formula, space group, system, theory, remark, result
wurtzite GaN, P63mc, "Fe on Ga's site next to interstitial F, charge -1, spin 5/2, about Cs symmetry, nucleus: N with 3 Ga at 1.94 to 1.95 Å and 1 Fe at 1.98 Å, 1.98 Å from the atom with the most spin", HSE, -, isotropic ¹⁴N hfcc 4.40 MHz; ¹⁴N anisotropic hyperfine constant b (A∥ = a + 2b) 0.70 MHz; ¹⁴N nuclear quadrupole coupling constant -1.12 MHz; asymmetry parameter of the electric-field-gradient (EFG) tensor 0.04; ∫(ρ↑ − ρ↓) dV over the atom's Voronoi cell 0.126 electrons; s contribution to the site's PAW-sphere spin magnetisation 0.008 electrons
Zn on Si's site near the interface of pseudomorphic Si0.75Ge0.25 on Si(001), -, "2.0 Å into the Si0.75Ge0.25 from interface 1, at a site bonded to 4 Si", HISS, one site in one model; the same calculation in HSE06 missed its lab check, "disproportionation energy U_eff for 2 D^q → D^(q+1) + D^(q−1), q = -1 0.46 eV"
clausthalite (PbSe), -, "Cu(Pb) defect, chemical potentials referenced to the elemental phases", r²SCAN+rVV10 with HSE06 band edges, not checked against measurements, defect formation energy E^f for a mid-gap Fermi level 1.46 eV; stable charge state q at midgap E_F -1 e
diffusion of Al along the (11-23)[1-100] symmetric tilt GB in hcp Ru, -, -, r²SCAN, this method missed its lab check, "ΔE_seg (reference: most stable solute site in bulk Ru, negative = segregation favored) -0.78 eV"